r²SCAN predicts that TiNH (space group #216) has a volume of 8.4 Å^3/atom.
HSE gives KAgF6 (space group R-3m) (at 3 GPa) a computed band gap of 3.31 eV.
r²SCAN predicts that Sn3Mg3S4Se2 (space group #156) has a single-crystal elastic constant C33 of 111.8 GPa, a single-crystal elastic constant C44 of 42.22 GPa, a Poisson's ratio νH in the Hill approximation of 0.282, an aggregate compressional wave velocity VP of 4.799 km/s, a speed of sound (shear waves, polycrystal) of 2.643 km/s and an elastic-constant Debye temperature TD of 312.9 K.
optB88-vdW gives FeNi4 (space group I4/m) a density of states within about 0.2 eV of the Fermi energy of 1.309 states/eV per atom, a near-EF spin polarization of -73.99 % and a highest spin moment of any atom of 2.715 μB.
GGA-PBEsol gives NiCu2 (space group P-3m1) a volume of 10.9 Å^3/atom.
PBEsol+D3(BJ) predicts that Ge3Si2C (space group #119) (+0.5% equibiaxial strain in (001)) has a density of states within about 0.2 eV of the Fermi energy of 0.047 states/eV per atom.
r²SCAN predicts that SrZrSO6 (space group P312) has a density of 4.326 g cm⁻³, an average nearest-neighbor distance of 1.822 angstrom, a unit-cell parameter a of 5.120 angstrom, a c of 5.189 angstrom and an avg. NN distance at the S site (6 neighbors) of 1.682 angstrom.
BLYP predicts that Ti3Zn2Al intermetallic (space group #10) has a computed band gap of 0.00 eV.
r²SCAN predicts that ordered Mg0.5Zn0.5Cu2 (space group #216) (remark: without LO-TO splitting) has a highest Γ-point phonon frequency of 342 cm-1.
PET-OMat-S (machine-learned potential) predicts that CsHgSb (space group R3m) has a single-crystal elastic constant C11 of 44.98 GPa, a single-crystal elastic constant C12 of 15.32 GPa, a single-crystal elastic constant C13 of 3.60 GPa, a single-crystal elastic constant C33 of 28.16 GPa and a single-crystal elastic constant C44 of -0.05 GPa.
HSE gives TiCu3Al4 intermetallic (space group #123) (constrained to the TiCu3Zn4 lattice) a density of states within about 0.2 eV of the Fermi energy of 0.452 states/eV per atom.
optB88-vdW predicts that Lu3Zn2Ga intermetallic (space group #123) (remark: doubtful: it includes the strain energy of another functional's geometry) has a formation energy per atom of -0.42 eV atom⁻¹.
SevenNet-l3i5 (machine-learned potential) predicts that Sc8Li3Mg intermetallic (space group #8) has a formation energy per atom of 0.10 eV atom⁻¹.
r²SCAN+D3(BJ)-ATM predicts that lutetium tantalum oxide (LuTaO4) (space group #63) (remark: doubtful) has a hole eff. mass (directional harmonic avg.) of 2.303 m0.
HSE gives C49 HfSi2 (space group #63) (+0.5% equibiaxial strain in (010)) a frequency of the lowest Γ-point optical mode (negative values denote imaginary frequencies) of 108.5 cm-1.
GGA-PBEsol gives MgTe (space group F-43m) (+2% uniaxial strain along [001]) (remark: without LO-TO splitting) a highest Γ-point phonon frequency of 240 cm-1. Experimentally, unstrained MgTe (phase not stated) has a zone-centre TO phonon of 235 cm⁻¹ (300 K, Raman spectroscopy).